First-principles data

NiAs-type niobium monosulfide, P = 5 GPa by PBEsol+DMFT => calculated VBM–CBM gap 0.0 eV
CuOBr (space group Pna2₁, #33) by r2SCAN => calculated VBM–CBM gap 0.0 eV
TaTe₃Se (space group Ama2, #40) by PBEsol => calculated VBM–CBM gap 0.0 eV
ilmenite-type ZnTiO3 (space group R-3), +0.5% uniaxial strain along [0001] by DD-RSH-CAM => calculated VBM–CBM gap 6.0 eV [lab value: unstrained ZnTiO3 (R-3): band gap = 3.1 eV]